{"formula": "ordered Cd₀.₈Zn₀.₂Se₀.₂Te₀.₈", "sg": "Cm", "case": "(010) surface, 6.7 Å film", "xc": "PBEsol", "ionization potential (IP) [eV]": 5.32}